formula	space group	method	remark	energy of mixing from AgGaSe2O8 and AgGaS2O8 in the C2/m structure [meV/atom]
AgGaSeSO8	Cm	SevenNet-l3i5 (machine-learned potential)	doubtful: the cell and its end members may not have kept one structure	5.501